Calculated properties

Task: estimate the PET-OMat-S (machine-learned potential) result for the Pd-Ru compound PdRu (P4/mmm, #123) (in the unit cell of NiRu).
Answer: bulk modulus B0 482 GPa

Q: What does HSE06@PBE give for an ultrathin sheet of ordered As2S1.5Se1.5 (remark: doubtful)?
A: The ionisation energy is 5.62 eV.